| Compound | Symmetry | System | Method | Remark | Result |
|---|---|---|---|---|---|
| WRu3CoSi5 | P4mm | +2.4% biaxial strain in the (001) plane | r²SCAN+rVV10 | - | average volume per atom 13 Å³/atom |
| SnPt₃Te₈ | #12 | - | rev-vdW-DF2 | - | average DOS within approximately ±0.4 eV of the Fermi level 0.398 states/eV per atom |
| ScIn₃C₃ | #194 | lattice fixed to that of ScGa₃C₃ | PBEsol | - | hole conductivity effective mass (directional harmonic mean) 0.268 m₀ |
| Hf₂PdNi₃Al₂ | #156 | -0.5% [11-20] uniaxial strain | BEEF-vdW | - | average DOS within approximately ±0.2 eV of the Fermi level 0.603 states/eV per atom |
| FeB₂ | #191 | - | PET-OMat-S (machine-learned potential) | without LO-TO splitting | highest optical phonon frequency at Γ 826 1/cm |
| PbHgTe₂ | #123 | - | r²SCAN+rVV10 | - | theoretical energy gap 0.0 eV |
| CrCo7 | P4/mmm | - | r2SCAN | - | average DOS within approximately ±0.2 eV of the Fermi level 0.868 states/eV per atom; spin polarization ratio near the Fermi energy 4.29 % |
| Sc₅AsO₄ | #71 | - | r2SCAN | - | bulk modulus B 145 GPa |